interstitial nitrogen at an asymmetric 70° grain boundary in hexagonal close-packed ruthenium, boundary planes (10 -6 -4 1)/(8 -6 -2 -9), site ranked 16 of 130 by stability with a machine-learned interatomic potential (1 = most stable), 0.99 solute atoms/nm²; PBEsol + Landauer transport (remark: the same calculation in r2SCAN missed its lab check on pure metals' clean boundaries); ΔRA relative to the clean boundary: -0.014 fΩ m²; ASR (area-specific resistance): 0.748 fΩ m²; mean electron reflection probability for incidence from the (10 -6 -4 1) grain: 51.1 %; mean electron reflection probability for incidence from the (8 -6 -2 -9) grain: 57.0 %; conductance per area from the Landauer formula: 0.7219 ×10¹⁵ S/m²
reaction Mo((CH3)3CN)Cl* → Mo((CH3)3CN)* + Cl* on Mo(110); harmonic transition-state theory on optB88-vdW//rev-vdW-DF2 (remark: the same calculation in rev-vdW-DF2 missed its lab check on barriers); log10 of the rate constant of the forward reaction in s⁻¹ at 200 °C: 8.8; log10 of the rate constant of the forward reaction in s⁻¹ at 300 °C: 9.4; log10 of the rate constant of the forward reaction in s⁻¹ at 400 °C: 9.9
In-Ga-Zn oxide (amorphous, 5:1:6 metal atomic ratio), In atom (neighbours O at 2.05, 2.12, 2.17, 2.17 and 2.20 Å; nearest metal Zn at 2.96 Å; 2.46 Å from the defect) at an O vacancy (charge +2; the missing O was bonded to 3 In; nearest metals In at 2.3 Å, In at 2.5 Å, In at 3.0 Å, In at 3.2 Å and In at 3.3 Å); r²SCAN (remark: such values missed their lab check, which had only other elements; a learned potential made the glass; includes a lasting rearrangement of the glass; the sign means little, as η is near 1); ¹¹⁵In NQCC (C_Q): 306 MHz; EFG asymmetry parameter η: 0.90
wurtzite AlN, C at an interstitial site, charge 0, Cs symmetry, local vibrational mode: the only one, mainly a stretch of N-C; r²SCAN (remark: the ground state's spin is unsure); harmonic isotopic shift Δν relative to ¹²C on ¹³C labeling of the defect's C atom: -29.1 1/cm; harmonic wavenumber shift Δν for ¹⁵N-for-¹⁴N substitution at one nitrogen atom 1.31 Å from the defect's carbon: -25.9 1/cm
H:In0.5Ga0.5P(001)-2×2, reaction InCH3(g) + H* → InH(CH3)* (insertion in a surface bond) at a surface P atom, each dimer carrying one hydrogen atom, supercell area 1.28 nm²; rev-vdW-DF2//r2SCAN+rVV10 (remark: not checked against measurements; one random arrangement of the alloy); activation energy from the adsorbed state: 0.72 eV; E_TS − E(separated reactants): -0.02 eV; backward reaction barrier: 0.96 eV
Ta(NtBu)(NEt2)3 adsorbed on amorphous Al2O3 with 7.2 F per nm², undissociated, 0.45 molecules/nm²; r2SCAN+rVV10 (remark: one small patch, and a learned potential made the glass; the surface is metastable, as it has a lower form; a bond of the surface opens); adsorption-induced deformation energy of the surface: 1.66 eV; molecular deformation energy on adsorption: 1.50 eV; E_int between the deformed adsorbate and surface: -5.48 eV; nonlocal dispersion component of E_ads: -1.01 eV
Zr substituting for one Si atom at a depth of 0.5 Å in Si-terminated tetragonal MoSi2(112), Zr displaced from the lattice site after relaxation; RPBE on rescaled rev-vdW-DF2 geometries (remark: the same calculation in rev-vdW-DF2 missed its lab check on pure metals); formation energy of substitutional Zr on the Si site (referenced to the elemental solids): -0.20 eV; segregation energy relative to the equivalent site 4.4 Å below the surface (negative if this site is favored): -1.51 eV
surface reaction Ir(PF3)4_ads → Ir(PF3)3_ads + PF3_ads at the Al/Ir-terminated (110) surface of IrAl; rev-vdW-DF2 (remark: the saddle is mainly another motion than the bond's breaking); Ir-P separation at the saddle point for the dissociating bond: 2.47 Å; TS imaginary mode frequency with a frozen slab (absolute value): 30 1/cm; transition-state net Bader charge of the adsorbate: -0.84 e; ZPE correction to E_a,fwd: 0.00 eV
Mg-doped polar orthorhombic HfO2 (Pca2₁) with Mg on 9.38% of cation sites and charge-compensating vacancies on 4.69% of O sites, cell and ions relaxed to zero stress, single Hf29Mg3O61 SQS cell, single-domain state, 1 along the long axis, 3 along P measured from the fluorite phase; DFT-LDA (remark: not checked against measurements; functionals disagree widely); effective piezoelectric coefficient d33,f of a clamped film along c: -2.98 pm/V
displacement of H2O from [In(NH3)2(H2O)4]³⁺ by NH3 to form [In(NH3)3(H2O)3]³⁺ in aqueous solution; r2SCAN-D4/SMD//B3LYP-D4 with no outer waters (remark: the same calculation in ωB97M-V/SMD missed its lab check; the method's mean absolute error on like measurements is 8.8 log units); log10 of the complex formation constant at 25 °C: 7.1
gas-phase oxidative addition of H2 to CuCl to form CuH2Cl; PBE0-D3(BJ)//ωB97X-D3(BJ) (remark: the same calculation in ωB97M-V missed its lab check on activation energies); TS enthalpy relative to isolated reactants (triplet surface, T = 298 K): 295.0 kJ/mol
Gd/Nb co-substituted Pca2₁ Hf0.5Zr0.5O2 (Gd on 12.5% of cation sites, Nb on 12.5% of cation sites), 0 GPa, one Hf12Zr12Gd4Nb4O64 quasirandom supercell, spatially uniform +P to −P switching, cross-plane oxygen motion through Pbcm; r2SCAN+rVV10; mean anion travel with respect to the cation sublattice: 0.703 Å; Z* of an anion averaged over its travel: -2.02 e
Si(001)-(2×1) with all other surface sites capped by H, reaction SiH2Cl* + H* → SiH2* + HCl(g) (elimination from an adsorbed fragment; the group's Cl leaves with the other site's H, and its Si atom bonds to that site) at neighbouring atoms of two dimers in one row (Ge-SiH2Cl and Ge-H), A = 2.36 nm² per surface cell; transition-state theory on ωB97M-V//r2SCAN+rVV10 (remark: not checked against measurements); base-10 logarithm of the rate constant (s⁻¹) at 400 °C, with the start of the path as the reference state: -9.3; base-10 logarithm of the rate constant (s⁻¹) at 600 °C, with the start of the path as the reference state: -4.1; base-10 logarithm of the rate constant (s⁻¹) at 800 °C, with the start of the path as the reference state: -0.9; base-10 logarithm of the rate constant (s⁻¹) at 1000 °C, with the start of the path as the reference state: 1.4
gas-phase reaction BiH2(OH) → BiH2 + OH; a collision-limit estimate on ωB97M(2)//PBE0-D3(BJ) (remark: not checked against measurements); log10 of the upper-bound first-order rate constant (s⁻¹) in the high-pressure limit at 200 °C: -13.9; log10 of the upper-bound first-order rate constant (s⁻¹) in the high-pressure limit at 300 °C: -8.5; log10 of the upper-bound first-order rate constant (s⁻¹) in the high-pressure limit at 400 °C: -4.7
Si(100)-(2×1), with one F on each dimer atom, etch step (*Si)2(*SiF)Si• + Cl2(g) → (*Si)2(*SiF)SiCl + Cl(g) (the dangling bond taking Cl from Cl2), 1.18 nm² cell; HSE06-D3(BJ)//r2SCAN+rVV10 (remark: not checked against measurements; other bonds change too; the path was followed in a higher electronic state; without the halogen atom's spin-orbit coupling); E(adsorbed products) − E(separated reactants): -3.35 eV
α-cristobalite SiO2(101) with OSiMe3 and OH coverages of 2.4 and 2.4 nm⁻², Cl atom (bonded to C of the surface; accepting an H bond from O) of reacted ClF3 (split into CH3Cl (with CH3 from the slab, with no bond to the surface), CH3F (with CH3 from the slab, with no bond to the surface) and 2 × F (on Si)), coverage = 0.61/nm2; PBEsol ΔSCF on r2SCAN+rVV10 geometries (remark: not checked against measurements; one of several forms of this termination; other products may be lower); Cl 2p3/2 BE shift from Cl with 3 bonded F neighbors in ClF3 vapor: -7.70 eV